formula & space group & system & theory & result \\
\hline
Ge & Fd-3m & Ge-site Zn at a perfect (undissociated) screw dislocation, Burgers vector 1/2⟨110⟩, line along ⟨110⟩, core structure: glide set, reconstructed with a double period, one defect per 16.1 Å of line & r²SCAN & d_NN(Zn), bulk, q = -2 2.38 angstrom; net charge on the zinc atom from Löwdin population analysis, for the bulk defect with total charge -2 1.28 e \\
AlAs & F-43m & Zn_Al at the Al core of the 30° Shockley partial dislocation, Burgers vector 1/6⟨112⟩, line along ⟨110⟩, glide plane (111), core structure: glide set, with its core atoms paired along the line, one defect per 16.1 Å of line & r²SCAN & distance between Zn and its closest neighboring atom at the core, charge +1 2.37 angstrom; net atomic charge of Zn at the dislocation core from Löwdin population analysis, charge state +1 1.20 e; distance of the lowest-energy site from the dislocation core centre, charge state +1 0.6 angstrom; Voronoi excess volume, before segregation, of its most favourable core site at charge +1 1.9 % \\
GaN & P6_3mc & Ga-site Zn at a c-type TSD, screw dislocation, b = [0001], line parallel to b, lowest-energy core configuration found, 1 defect per 10.4 Å of dislocation length & r²SCAN & d_NN(Zn), bulk, q = -1 2.02 angstrom; net charge on the zinc atom from Löwdin population analysis, for the bulk defect with total charge -1 1.50 e \\